Simulation summary

formula & space group & system & functional & surface energy σ [J/m²] \\
\hline
defect chalcopyrite Al2CdTe4 & I-4 & (1 0 0) face & r2SCAN+rVV10 & 0.6 \\